{"compound": "O vacancy near the interface of SiO2 on Si3N4 (model 2)", "system": "z = 3.2 Å into a-SiO2 (z = 0 at interface 1), bonding neighbors: 2 Si", "method": "HISS", "remark": "one site in one model; one charge is only metastable; the same calculation in HSE06 missed its lab check", "+1/0 trap level above the valence band edge of amorphous Si3N4 [eV]": -0.17}
{"compound": "nitrogen vacancy near the a-Al2O3/a-Si3N4 interface", "system": "z = 4.1 Å into a-Si3N4 (z = 0 at interface 2), bonding neighbors: 2 Si", "method": "HISS", "remark": "one site in one model; a metastable level in HSE06; its rebonding leaves an atom further out short of a bond; not converged with the cell's size; the same calculation in HSE06 missed its lab check", "+3/+2 trap level above the valence band edge of amorphous Si3N4 [eV]": 1.10}